Calculated properties

When Cl in place of Sc at the Al$_3$Sc(111)/SiC(111) (3C polytype, Si-terminated) coincidence interface (1 solute per 1.16 nm², 4:13 surface unit cell match, twist angle 13.9°, SiC strain 4.1% and 4.1%) is calculated with RPBE (remark: not checked against measurements; an idealized interface, with no sites tried inside the SiC), the lowest segregation energy, referenced to a substitutional site in bulk Al$_3$Sc (negative values favour segregation) is -1.94 eV.